{"formula": "Mn2O7Sb2", "sg": "Fd-3m, #227", "xc": "PBEsol+DMFT at 600 K, paramagnetic", "maximum root-mean-square z component of the instantaneous local moment in DMFT [μB]": 4.90, "maximum persistent local magnetic moment along one axis in the paramagnetic state (DMFT) [μB]": 4.9, "DMFT band gap in the paramagnetic phase [eV]": 1.6}